When a Cl atom (bonded to In, and to Rh of the surface; one of 3 alike) of intact adsorbed InCl3 on bare Rh(111) (coverage 1.01 per nm²) is calculated with r²SCAN+rVV10 (remark: at best metastable, as a reacted form is lower), the d(Cl–In) is 2.66 angstrom, the Cl–Rh bond length to the surface is 2.44 angstrom and the height along the surface normal, measured from the adsorbate-free slab's topmost heavy atom is 2.5 angstrom.
When an O atom (bonded to 3 In and 1 Ga; 3.64 Å from the defect) at interstitial H (charge -1; as a hydroxyl; nearest metals In at 2.8 Å, In at 2.9 Å, Ga at 2.9 Å, In at 3.0 Å and In at 3.1 Å) in non-crystalline In-Ga oxide of metal composition In:Ga = 2:1 is calculated with HSE06 on r²SCAN geometries (remark: such values missed their lab check; a learned potential made the glass; metals trap two of the electrons, and in HSE06 such forms are almost never as stable as charge +1; includes a lasting rearrangement of the glass), the nuclear quadrupole coupling constant C_Q of ¹⁷O is -0.93 MHz.
We ran r²SCAN on a Zn atom (neighbours O at 1.96, 1.96 and 2.00 Å; H at 1.71 Å; nearest metal Zn at 3.05 Å; 1.71 Å from the defect) at an O vacancy holding two H (charge 0; as two H on metals; the missing O was bonded to 2 In and 2 Zn; nearest metals Zn at 2.1 Å, In at 2.3 Å, In at 2.5 Å, In at 3.0 Å and Zn at 3.3 Å) in non-crystalline In-Zn oxide of metal composition In:Zn = 2:1 (remark: such values missed their lab check; a learned potential made the glass; includes a lasting rearrangement of the glass) and found that its ⁶⁷Zn C_Q is -16.3 MHz and its electric-field-gradient (EFG) asymmetry η is 0.77.
We ran optB88-vdW//rev-vdW-DF2 on the Si3H8* → SiH3SiHSiH3* + H* elementary reaction on Si-terminated IrSi ((011) facet, axes b < a < c) with an Cl precoverage of 8.9 per nm² (lateral cell area: 1.57 nm²) (remark: not checked against measurements; the layer rearranges into a higher form than its reference, and a lower one may exist) and found that its surface reaction energy ΔE, each adsorbate in its own cell is -0.41 eV.
When a recoiling As atom in AlAs (space group F-43m) (bonded to 4 Al, 144-atom cell at 0 K, kicked about 3° off [110], 33° from pointing at a bonded neighbour, on a line that passes 0.2 Å from the As atom 4.0 Å ahead, one trajectory after a recoil of 32.6 eV) is calculated with RPBE on r²SCAN geometries (remark: not checked against measurements), the trajectory maximum of E_pot − E_pot(perfect crystal) is 22.34 eV.
When gas-phase ligand exchange between SiH3N(CH3)2 and TiCl4 to form SiH2ClN(CH3)2 and TiHCl3 is calculated with transition-state theory with Eckart tunneling on CCSD(T)//ωB97X-D3(BJ) (remark: not checked against measurements; its basis overbinds saddles with such heavy atoms, so the barrier is probably too low), the log10 of the bimolecular rate constant in cm³/(molecule·s) at 100 °C (high-pressure limit) is -23.1, the log10 of the bimolecular rate constant in cm³/(molecule·s) at 200 °C (high-pressure limit) is -21.6, the log10 of the bimolecular rate constant in cm³/(molecule·s) at 300 °C (high-pressure limit) is -20.6 and the log10 of the bimolecular rate constant in cm³/(molecule·s) at 400 °C (high-pressure limit) is -19.9.
We ran r²SCAN+rVV10 on a loss peak (mostly the O-H stretch of hydrogen-bonded OH bonded to Si) in the infrared difference spectrum (after less before, reacting groups only, field normal to the surface, 20 cm-1 line width) of the step O-H* + HfCl4 → O-HfCl3* + HCl on (0001) surface of α-quartz SiO2 bearing 9.7 geminal silanols per nm² (A_cell = 1.4 nm²) (remark: such values missed their lab check in r2SCAN+rVV10; the product may have lower forms) and found that its harmonic frequency ω is 3418 cm⁻¹.
We ran G0W0@ωB97X-D3(BJ)//ωB97X-D3(BJ) on gaseous Ir(SiH3)(CO) (name: carbonyl(silyl)iridium) (remark: not checked against measurements) and found that its BE of occupied level 7 (levels counted from the highest, degeneracies grouped) is 12.6 eV, its BE of occupied level 8 (levels counted from the highest, degeneracies grouped) is 15.5 eV, its BE of occupied level 9 (levels counted from the highest, degeneracies grouped) is 16.2 eV, its BE of occupied level 10 (levels counted from the highest, degeneracies grouped) is 17.7 eV, its BE of occupied level 11 (levels counted from the highest, degeneracies grouped) is 19.1 eV and its BE of occupied level 12 (levels counted from the highest, degeneracies grouped) is 34.2 eV.
When SiH2(NEt2)2 adsorbed on hydroxylated β-Ga2O3(010), with 5.8 terminal OH and 5.8 bridging OH per nm² (not dissociated, surface concentration 0.49E14 cm-2) is calculated with RPBE-D3//r²SCAN+rVV10 (remark: not checked against measurements; at best metastable, as a reacted form is lower in r2SCAN+rVV10), the adsorption energy, defined as E(adsorbate/surface) − E(surface) − E(free adsorbate) is -0.94 eV.
We ran ωB97X-D3(BJ) on gaseous V(vinyl)4 (name: tetravinylvanadium) and found that its ZPE is 4.508 eV.
When CH3C(CH2)OH_ads → CH3C(CH)OH_ads + H_ads on aluminum-terminated NiAl(100) is calculated with harmonic transition-state theory on optB88-vdW//rev-vdW-DF2 (remark: the same calculation in rev-vdW-DF2 missed its lab check on barriers; further bonds break past the saddle), the 200 °C forward rate constant, log10(k/s⁻¹) is -1.4, the 300 °C forward rate constant, log10(k/s⁻¹) is 1.2, the 400 °C forward rate constant, log10(k/s⁻¹) is 2.9, the log10(k_rev/s⁻¹) at 300 °C, per site at unit coverages is 2.8 and the log10 of the reactive sticking probability at 300 °C is 0.0.
When Se on O's site in bixbyite In2O3 (space group Ia-3) (net spin 1 μB at charge +1 and 0 μB at charge 0) is calculated with HISS (remark: one charge is never the lowest (negative U); the host also self-traps holes; such barriers missed their lab check, and real ones can be far lower), the Marcus barrier for hole capture in charge state 0 is 0.04 eV.
When a C atom (in C2H5O; bonded to 2 H, O and C) of reacted Si(OEt)4 (split into C6H15FO3Si (with F from the slab, with no bond to the surface) and C2H5O (on Si)) on Si(100)-(2×1) with two F atoms per dimer, one at each end (adsorption density 0.85 nm⁻²) is calculated with HSE06 ΔSCF on r²SCAN+rVV10 geometries (remark: its lab check passed, but had no case like this; other products may be lower), the C 1s core ionization energy (relative to the vacuum level of the surface with no adsorbate, calibrated using one experimental peak) is 291.83 eV.
When the (001) orthorhombic platinum silicide surface (space group Pnma) (MnP-type lattice, b < a < c, 17.9 Å slab in a relaxed 1×1 cell, cleavage between atomic planes with 0.98 Å separation, both surfaces ending in Si, the Pt atom 0.90 Å deeper than the outermost atom) is calculated with r²SCAN (remark: in r2SCAN the structure is unstable, or nearly so, even before it's strained), the outward displacement from the ideal bulk position is -0.20 angstrom, the lateral atomic relaxation from the bulk-truncated position is 0.04 angstrom, the partial charge from Bader analysis is -1.28 e and the closest Pt-Si contact is 2.356 angstrom.
We ran r²SCAN on an SnS-type monolayer of SiSe (in a form with no polar shift, on its own relaxed lattice) (remark: not checked against measurements; the gap closes away from the polar form, so it's sensitive to the k-mesh; the gap closes, so it's sensitive to the k-mesh) and found that its energy difference ΔE relative to the polar phase is 313.03 meV per 4-atom cell.
We ran RPBE on the Sn_2 cluster on Mo(110) with a 1/2 ML (2×1) O overlayer in threefold hollows (putative global minimum, unreacted with the surface) (remark: the same calculation in r2SCAN+rVV10 missed its lab check) and found that its cluster binding energy per atom vs. separated adatoms on the surface (positive = bound) is -0.01 eV, its dissociation energy for loss of one atom as an isolated adatom is -0.03 eV and its mean adsorption energy per atom relative to free atoms (positive = exothermic) is 2.79 eV.